Computed values

| Compound | Case | Method | Remark | Result |
|---|---|---|---|---|
| amorphous ternary oxide containing gallium and zinc in a mole ratio of 1 to 2 | O atom (of those within 4 Å) whose 1s level changes most at an O vacancy (charge +2) | LAK on r2SCAN geometries | such values missed their lab check; a learned potential made the glass; most sites include a lasting rearrangement of the glass | size of the quadrupole coupling C_Q of ¹⁷O (mean over 7 sites) 3.36 MHz; size of the quadrupole coupling C_Q of ¹⁷O (lowest of 7 sites) 2.26 MHz; size of the quadrupole coupling C_Q of ¹⁷O (highest of 7 sites) 5.08 MHz; scatter (1σ) of the size of the quadrupole coupling C_Q of ¹⁷O (over 7 sites) 1.23 MHz |
| a-InGaZnO (In:Ga:Zn = 1:3:6) | O atom (of those within 4 Å) whose 1s level changes most at an O vacancy holding two H (charge 0) | DFT (r2SCAN) | such values missed their lab check; a learned potential made the glass; some sites include a lasting rearrangement of the glass | size of the quadrupole coupling C_Q of ¹⁷O (mean over 4 sites) 3.32 MHz; size of the quadrupole coupling C_Q of ¹⁷O (lowest of 4 sites) 2.48 MHz; size of the quadrupole coupling C_Q of ¹⁷O (highest of 4 sites) 4.43 MHz; scatter (1σ) of the size of the quadrupole coupling C_Q of ¹⁷O (over 4 sites) 0.83 MHz |
| amorphous InGaZnO4 of low density (5.24 g/cm³) | hydroxyl's O at interstitial H (charge -1; with two electrons trapped on metals) | DFT (r2SCAN) | such values missed their lab check; a learned potential made the glass; some sites may ionize in a larger cell; some sites aren't minima in HSE06; most sites include a lasting rearrangement of the glass; most sites are probably less stable than at charge +1 | size of the quadrupole coupling C_Q of ¹⁷O (mean over the 3 sites where it's bonded to 3 In) 5.53 MHz; size of the quadrupole coupling C_Q of ¹⁷O (mean over the 6 sites where it's bonded to 1 In and 1 Ga) 6.16 MHz; size of the quadrupole coupling C_Q of ¹⁷O (mean over the 6 sites where it's bonded to 1 In and 1 Zn) 6.51 MHz; size of the quadrupole coupling C_Q of ¹⁷O (mean over the 3 sites where it's bonded to 1 In and 2 Zn) 5.85 MHz |
| a-InGaZnO (In:Ga:Zn = 10:1:1) | hydroxyl's O at interstitial H (charge +1) | HSE06 on r2SCAN geometries | such values missed their lab check; a learned potential made the glass; some sites aren't minima in HSE06; some sites include a lasting rearrangement of the glass | size of the quadrupole coupling C_Q of ¹⁷O (mean over 15 sites) 5.28 MHz; size of the quadrupole coupling C_Q of ¹⁷O (lowest of 15 sites) 3.73 MHz; size of the quadrupole coupling C_Q of ¹⁷O (highest of 15 sites) 6.70 MHz; scatter (1σ) of the size of the quadrupole coupling C_Q of ¹⁷O (over 15 sites) 0.94 MHz; size of the quadrupole coupling C_Q of ¹⁷O (mean over the 4 sites where it's bonded to 2 In) 5.90 MHz; size of the quadrupole coupling C_Q of ¹⁷O (mean over the 4 sites where it's bonded to 2 In and 1 Zn) 4.81 MHz |
| a-InGaZnO (In:Ga:Zn = 2:1:2) | O atom (of those within 4 Å) whose 1s level changes most at an O vacancy (charge +2) | LAK on r2SCAN geometries | such values missed their lab check; a learned potential made the glass; some sites include a lasting rearrangement of the glass | size of the quadrupole coupling C_Q of ¹⁷O (mean over 16 sites) 3.69 MHz; size of the quadrupole coupling C_Q of ¹⁷O (lowest of 16 sites) 1.47 MHz; size of the quadrupole coupling C_Q of ¹⁷O (highest of 16 sites) 5.72 MHz; scatter (1σ) of the size of the quadrupole coupling C_Q of ¹⁷O (over 16 sites) 1.34 MHz |
| amorphous In-Ga-Zn oxide (In:Ga:Zn = 1:1:2) | O atom (of those within 4 Å) whose 1s level changes most at an O vacancy (charge +2) | HSE06 on r2SCAN geometries | such values missed their lab check; a learned potential made the glass; some sites aren't minima in HSE06; most sites include a lasting rearrangement of the glass | size of the quadrupole coupling C_Q of ¹⁷O (mean over 19 sites) 3.38 MHz; size of the quadrupole coupling C_Q of ¹⁷O (lowest of 19 sites) 1.66 MHz; size of the quadrupole coupling C_Q of ¹⁷O (highest of 19 sites) 6.71 MHz; scatter (1σ) of the size of the quadrupole coupling C_Q of ¹⁷O (over 19 sites) 1.39 MHz; size of the quadrupole coupling C_Q of ¹⁷O (mean over the 3 sites where it's bonded to 1 Ga and 3 Zn) 2.53 MHz; size of the quadrupole coupling C_Q of ¹⁷O (mean over the 5 sites where it's bonded to 1 In, 1 Ga and 2 Zn) 2.91 MHz |
| amorphous In-Ga-Zn oxide (In:Ga:Zn = 1:3:2) | O atom (of those within 4 Å) whose 1s level changes most at an O vacancy (charge 0) | DFT (r2SCAN) | such values missed their lab check; a learned potential made the glass | size of the quadrupole coupling C_Q of ¹⁷O (mean over 18 sites) 4.40 MHz; size of the quadrupole coupling C_Q of ¹⁷O (lowest of 18 sites) 1.58 MHz; size of the quadrupole coupling C_Q of ¹⁷O (highest of 18 sites) 6.15 MHz; scatter (1σ) of the size of the quadrupole coupling C_Q of ¹⁷O (over 18 sites) 1.31 MHz; size of the quadrupole coupling C_Q of ¹⁷O (mean over the 4 sites where it's bonded to 2 Ga and 1 Zn) 5.00 MHz; size of the quadrupole coupling C_Q of ¹⁷O (mean over the 3 sites where it's bonded to 1 Ga and 3 Zn) 3.38 MHz |
| glassy In$_{2}$O$_{3}$ | hydroxyl's O at an O vacancy holding two H (charge +2) | HSE06 on r2SCAN geometries | such values missed their lab check; a learned potential made the glass | size of the quadrupole coupling C_Q of ¹⁷O (mean over 4 sites) 5.51 MHz; size of the quadrupole coupling C_Q of ¹⁷O (lowest of 4 sites) 5.06 MHz; size of the quadrupole coupling C_Q of ¹⁷O (highest of 4 sites) 5.87 MHz; scatter (1σ) of the size of the quadrupole coupling C_Q of ¹⁷O (over 4 sites) 0.38 MHz |
| a-InGaZnO (In:Ga:Zn = 2:1:1) | O atom (of those within 4 Å) whose 1s level changes most at an O vacancy (charge +2) | LAK on r2SCAN geometries | such values missed their lab check; a learned potential made the glass; some sites aren't minima in HSE06; some sites include a lasting rearrangement of the glass | size of the quadrupole coupling C_Q of ¹⁷O (mean over the 3 sites where it's bonded to 2 In and 2 Zn) 2.79 MHz; size of the quadrupole coupling C_Q of ¹⁷O (mean over the 5 sites where it's bonded to 1 In, 1 Ga and 1 Zn) 4.11 MHz |
| a-InGaZnO (In:Ga:Zn = 2:3:1) | O atom (of those within 4 Å) whose 1s level changes most at an O vacancy (charge +2) | HSE06 on r2SCAN geometries | such values missed their lab check; a learned potential made the glass; some sites include a lasting rearrangement of the glass | size of the quadrupole coupling C_Q of ¹⁷O (mean over 7 sites) 4.40 MHz; size of the quadrupole coupling C_Q of ¹⁷O (lowest of 7 sites) 3.06 MHz; size of the quadrupole coupling C_Q of ¹⁷O (highest of 7 sites) 5.68 MHz; scatter (1σ) of the size of the quadrupole coupling C_Q of ¹⁷O (over 7 sites) 1.00 MHz |
| amorphous In-Ga-Zn oxide (In:Ga:Zn = 1:4:1) | O atom (of those within 4 Å) whose 1s level changes most at an O vacancy (charge 0) | LAK on r2SCAN geometries | such values missed their lab check; a learned potential made the glass; some sites include a lasting rearrangement of the glass | size of the quadrupole coupling C_Q of ¹⁷O (mean over 8 sites) 4.62 MHz; size of the quadrupole coupling C_Q of ¹⁷O (lowest of 8 sites) 2.50 MHz; size of the quadrupole coupling C_Q of ¹⁷O (highest of 8 sites) 6.75 MHz; scatter (1σ) of the size of the quadrupole coupling C_Q of ¹⁷O (over 8 sites) 1.29 MHz |
| amorphous In-Ga oxide (In:Ga = 1:1) | O atom (of those within 4 Å) whose 1s level changes most at an O vacancy holding one H (charge -1; with two electrons trapped on metals) | DFT (r2SCAN) | such values missed their lab check; a learned potential made the glass; some sites may ionize in a larger cell; most sites are probably less stable than at charge +1 | size of the quadrupole coupling C_Q of ¹⁷O (mean over 10 sites) 3.51 MHz; size of the quadrupole coupling C_Q of ¹⁷O (lowest of 10 sites) 1.53 MHz; size of the quadrupole coupling C_Q of ¹⁷O (highest of 10 sites) 5.76 MHz; scatter (1σ) of the size of the quadrupole coupling C_Q of ¹⁷O (over 10 sites) 1.65 MHz |
| a-InGaZnO (In:Ga:Zn = 5:1:3) | O atom (of those within 4 Å) whose 1s level changes most at an O vacancy holding one H (charge +1) | LAK on r2SCAN geometries | such values missed their lab check; a learned potential made the glass; some sites aren't minima in HSE06; some sites include a lasting rearrangement of the glass | size of the quadrupole coupling C_Q of ¹⁷O (mean over 12 sites) 2.94 MHz; size of the quadrupole coupling C_Q of ¹⁷O (lowest of 12 sites) 1.24 MHz; size of the quadrupole coupling C_Q of ¹⁷O (highest of 12 sites) 4.75 MHz; scatter (1σ) of the size of the quadrupole coupling C_Q of ¹⁷O (over 12 sites) 1.15 MHz; size of the quadrupole coupling C_Q of ¹⁷O (mean over the 3 sites where it's bonded to 2 In, 1 Ga and 1 Zn) 2.41 MHz; size of the quadrupole coupling C_Q of ¹⁷O (mean over the 3 sites where it's bonded to 3 In and 1 Zn) 1.86 MHz |
| amorphous In-Zn oxide (In:Zn = 1:5) | O atom (of those within 4 Å) whose 1s level changes most at an O vacancy (charge +2) | HSE06 on r2SCAN geometries | such values missed their lab check; a learned potential made the glass; some sites include a lasting rearrangement of the glass | size of the quadrupole coupling C_Q of ¹⁷O (mean over 8 sites) 2.52 MHz; size of the quadrupole coupling C_Q of ¹⁷O (lowest of 8 sites) 1.54 MHz; size of the quadrupole coupling C_Q of ¹⁷O (highest of 8 sites) 3.65 MHz; scatter (1σ) of the size of the quadrupole coupling C_Q of ¹⁷O (over 8 sites) 0.74 MHz; size of the quadrupole coupling C_Q of ¹⁷O (mean over the 3 sites where it's bonded to 1 In and 3 Zn) 3.17 MHz; size of the quadrupole coupling C_Q of ¹⁷O (mean over the 4 sites where it's bonded to 4 Zn) 1.94 MHz |
| a-InGaZnO (In:Ga:Zn = 2:1:3) | O atom (of those within 4 Å) whose 1s level changes most at an O vacancy holding one H (charge +1) | HSE06 on r2SCAN geometries | such values missed their lab check; a learned potential made the glass | size of the quadrupole coupling C_Q of ¹⁷O (mean over 6 sites) 3.81 MHz; size of the quadrupole coupling C_Q of ¹⁷O (lowest of 6 sites) 1.01 MHz; size of the quadrupole coupling C_Q of ¹⁷O (highest of 6 sites) 5.85 MHz; scatter (1σ) of the size of the quadrupole coupling C_Q of ¹⁷O (over 6 sites) 1.91 MHz |
| amorphous ternary oxide containing gallium and zinc in a mole ratio of 2 to 1 | O atom (of those within 4 Å) whose 1s level changes most at interstitial H (charge -1) | HSE06 on r2SCAN geometries | such values missed their lab check; a learned potential made the glass; most sites include a lasting rearrangement of the glass; most sites probably have a lower form | size of the quadrupole coupling C_Q of ¹⁷O (mean over 6 sites) 4.43 MHz; size of the quadrupole coupling C_Q of ¹⁷O (lowest of 6 sites) 3.06 MHz; size of the quadrupole coupling C_Q of ¹⁷O (highest of 6 sites) 5.38 MHz; scatter (1σ) of the size of the quadrupole coupling C_Q of ¹⁷O (over 6 sites) 1.06 MHz |
| a-InGaZnO (In:Ga:Zn = 1:1:4) | hydroxyl's O at interstitial H (charge -1; with two electrons trapped on metals) | LAK on r2SCAN geometries | such values missed their lab check; a learned potential made the glass; most sites may ionize in a larger cell; some sites aren't minima in HSE06; some sites include a lasting rearrangement of the glass; most sites are probably less stable than at charge +1 | size of the quadrupole coupling C_Q of ¹⁷O (mean over 16 sites) 5.56 MHz; size of the quadrupole coupling C_Q of ¹⁷O (lowest of 16 sites) 3.79 MHz; size of the quadrupole coupling C_Q of ¹⁷O (highest of 16 sites) 6.74 MHz; scatter (1σ) of the size of the quadrupole coupling C_Q of ¹⁷O (over 16 sites) 0.88 MHz |
| glassy Ga$_{2}$O$_{3}$ | O atom (of those within 4 Å) whose 1s level changes most at an O vacancy holding one H (charge +1) | LAK on r2SCAN geometries | such values missed their lab check; a learned potential made the glass; some sites include a lasting rearrangement of the glass | size of the quadrupole coupling C_Q of ¹⁷O (mean over 12 sites) 5.49 MHz; size of the quadrupole coupling C_Q of ¹⁷O (lowest of 12 sites) 4.08 MHz; size of the quadrupole coupling C_Q of ¹⁷O (highest of 12 sites) 7.01 MHz; scatter (1σ) of the size of the quadrupole coupling C_Q of ¹⁷O (over 12 sites) 0.93 MHz |
| amorphous ternary oxide containing indium and zinc in a mole ratio of 5 to 1 | O atom (of those within 4 Å) whose 1s level changes most at an O vacancy holding one H (charge +1) | HSE06 on r2SCAN geometries | such values missed their lab check; a learned potential made the glass | size of the quadrupole coupling C_Q of ¹⁷O (mean over 6 sites) 3.66 MHz; size of the quadrupole coupling C_Q of ¹⁷O (lowest of 6 sites) 1.48 MHz; size of the quadrupole coupling C_Q of ¹⁷O (highest of 6 sites) 6.07 MHz; scatter (1σ) of the size of the quadrupole coupling C_Q of ¹⁷O (over 6 sites) 1.92 MHz |
| amorphous ternary oxide containing indium and gallium in a mole ratio of 1 to 5 | hydroxyl's O at interstitial H (charge -1; with two electrons trapped on metals) | HSE06 on r2SCAN geometries | such values missed their lab check; a learned potential made the glass; some sites include a lasting rearrangement of the glass; most sites are probably less stable than at charge +1 | size of the quadrupole coupling C_Q of ¹⁷O (mean over 8 sites) 5.82 MHz; size of the quadrupole coupling C_Q of ¹⁷O (lowest of 8 sites) 3.92 MHz; size of the quadrupole coupling C_Q of ¹⁷O (highest of 8 sites) 6.83 MHz; scatter (1σ) of the size of the quadrupole coupling C_Q of ¹⁷O (over 8 sites) 0.98 MHz |
| amorphous ternary oxide containing indium and zinc in a mole ratio of 1 to 1 | hydroxyl's O at interstitial H (charge -1; with two electrons trapped on metals) | LAK on r2SCAN geometries | such values missed their lab check; a learned potential made the glass; most sites may ionize in a larger cell; some sites aren't minima in HSE06; most sites include a lasting rearrangement of the glass; most sites are probably less stable than at charge +1 | size of the quadrupole coupling C_Q of ¹⁷O (mean over 16 sites) 5.29 MHz; size of the quadrupole coupling C_Q of ¹⁷O (lowest of 16 sites) 2.93 MHz; size of the quadrupole coupling C_Q of ¹⁷O (highest of 16 sites) 6.85 MHz; scatter (1σ) of the size of the quadrupole coupling C_Q of ¹⁷O (over 16 sites) 1.44 MHz; size of the quadrupole coupling C_Q of ¹⁷O (mean over the 6 sites where it's bonded to 2 In and 1 Zn) 5.05 MHz; size of the quadrupole coupling C_Q of ¹⁷O (mean over the 5 sites where it's bonded to 3 In) 5.77 MHz |
| amorphous In-Zn oxide (In:Zn = 1:3) | O atom (of those within 4 Å) whose 1s level changes most at an O vacancy holding one H (charge -1; with two electrons trapped on metals) | LAK on r2SCAN geometries | such values missed their lab check; a learned potential made the glass; most sites may ionize in a larger cell; some sites include a lasting rearrangement of the glass; most sites are probably less stable than at charge +1 | size of the quadrupole coupling C_Q of ¹⁷O (mean over 9 sites) 3.10 MHz; size of the quadrupole coupling C_Q of ¹⁷O (lowest of 9 sites) 1.65 MHz; size of the quadrupole coupling C_Q of ¹⁷O (highest of 9 sites) 5.60 MHz; scatter (1σ) of the size of the quadrupole coupling C_Q of ¹⁷O (over 9 sites) 1.44 MHz |
| amorphous ternary oxide containing gallium and zinc in a mole ratio of 1 to 5 | O atom (of those within 4 Å) whose 1s level changes most at an O vacancy (charge +2) | HSE06 on r2SCAN geometries | such values missed their lab check; a learned potential made the glass; some sites include a lasting rearrangement of the glass | size of the quadrupole coupling C_Q of ¹⁷O (mean over 8 sites) 3.37 MHz; size of the quadrupole coupling C_Q of ¹⁷O (lowest of 8 sites) 1.68 MHz; size of the quadrupole coupling C_Q of ¹⁷O (highest of 8 sites) 5.20 MHz; scatter (1σ) of the size of the quadrupole coupling C_Q of ¹⁷O (over 8 sites) 1.34 MHz |
| amorphous ternary oxide containing indium and zinc in a mole ratio of 1 to 2 | O atom (of those within 4 Å) whose 1s level changes most at an O vacancy (charge 0) | HSE06 on r2SCAN geometries | such values missed their lab check; a learned potential made the glass; some sites may ionize in a larger cell; some sites aren't minima in HSE06; some sites include a lasting rearrangement of the glass | size of the quadrupole coupling C_Q of ¹⁷O (mean over 8 sites) 3.85 MHz; size of the quadrupole coupling C_Q of ¹⁷O (lowest of 8 sites) 1.62 MHz; size of the quadrupole coupling C_Q of ¹⁷O (highest of 8 sites) 5.87 MHz; scatter (1σ) of the size of the quadrupole coupling C_Q of ¹⁷O (over 8 sites) 1.64 MHz |